## NaAsI₃ (space group C2/m, No. 12)
r²SCAN+rVV10 results
size of the As NMR quadrupolar coupling C_Q: 170 MHz
highest pure quadrupole resonance frequency of arsenic: 86.4 MHz

## CaAg₂Se₂ (space group P3̄m1, No. 164)
r²SCAN results
electron density-of-states effective mass: 0.15 m₀
effective density of states in the conduction band at 300 K: 1.5e+18 per cm³
CB1–CB2 separation: 2.04 eV
m_h*: 0.75 m₀
valence-band density-of-states effective mass: 2.9 m₀
N_v at 300 K: 1.2e+20 per cm³

## LiTl2MnI6 (space group P-1)
r²SCAN+U+rVV10 results
total magnetic moment per atom: 0.4 Bohr magnetons per atom

## LaYCuSi₃ (space group Fmmm, No. 69)
r²SCAN results
CIELAB lightness L*: 75
CIE a*: 3
yellowness (b*): 4
CIE 1976 a,b chroma: 5